Computed values

With r2SCAN+rVV10, we obtain for the (111) surface of Ba2AuBi [Fm-3m] a γ_surf of 0.55 J m⁻².